Computed values

## aqueous [Fe(C9H6NO)(H2O)4]²⁺, octahedral, sextet, ligand bound by 1 phenolic O and 1 ring N; ligand, in any protonation state: 8-hydroxyquinolinate
B3LYP-D4/C-PCM with 12 explicit outer waters results
remark: a ligand is largely a radical, so the oxidation state is only formal
mean Fe–O bond length to the ligand's phenol group: 1.940 Å
mean iron–ring nitrogen bond length: 2.139 Å
d$_{avg}$(Fe–OH₂): 2.090 Å
no. of H-bonds donated to outer H₂O: 8
number of hydrogen bonds accepted from outer-sphere water molecules: 3